First-principles data

r²SCAN+D3(BJ) predicts that ordered Mg0.6Zn0.4O (R-3m) ([0001] axis strained uniaxially by +3%) has a V/N of 10 Å³ per atom.
HSE06 predicts that ScGe2SbTe5 (P3m1) has a theoretical min. direct gap of 0.614 eV.